DFT results

We ran r2SCAN+rVV10 on a Ru atom (in C10H9Ru; bonded to 8 C, and to 3 Ru of the surface) of reacted RuCp2 (split into C10H9Ru (on Ru) and H (on Ru)) on clean Ru(0001) (0.99 nm⁻² coverage) (remark: other products may be lower) and found that its d_min(Ru–C) is 2.09 Å, its longest Ru-C bond distance is 2.29 Å, its shortest bond length Ru-Ru (to the surface) is 2.77 Å, its longest bond length Ru-Ru (to the surface) is 2.84 Å and its height along the surface normal, measured from the adsorbate-free slab's topmost heavy atom is 2.4 Å. We ran RPBE on rescaled r2SCAN geometries on a free-standing 0.63 nm diameter [001] nanowire of AlTi (P4/mmm, #123) (indices of the four-atom cell, 8 atoms per repeat, as Al4Ti4) and found that its largest local magnetic moment on any atom is 1.09 Bohr magnetons, its lowest site magnetic moment (largest moment taken as positive) is -0.03 Bohr magnetons and its net total of the atom-resolved magnetic moments (8-atom cell) is 3.25 Bohr magnetons.